With LAK on r²SCAN geometries, we obtain for an H atom (neighbours In at 2.11 Å (which has 6 O), In at 2.20 Å (5 O), In at 2.40 Å (5 O); nearest O at 2.44 and 2.61 Å) at interstitial H (charge -1; as H on metal; nearest metals In at 2.1 Å, In at 2.2 Å, In at 2.4 Å, In at 2.5 Å and In at 3.2 Å) in amorphous In2O3 (remark: such values missed their lab check, which had only other elements; a learned potential made the glass; usually not the lowest form at this charge; includes a lasting rearrangement of the glass) a NQCC C_Q for ²H of -0.020 MHz and an EFG asymmetry parameter η of 0.20.